[r²SCAN+rVV10] one He atom on free-standing monolayer 1H-MoS2 with one Mo vacancy, at the maximum of the minimum-energy path through the sheet: harmonic wavenumber of the guest with the sheet held still (highest mode) = 599 cm-1, harmonic wavenumber of the guest with the sheet held still (2nd highest mode) = 589 cm-1, imaginary wavenumber along the path with the sheet held still = 298 cm-1